Task: estimate the ωB97X-D3(BJ) result for gaseous AgS (name: silver monosulfide).
Answer: Ag–S distance 2.294 Å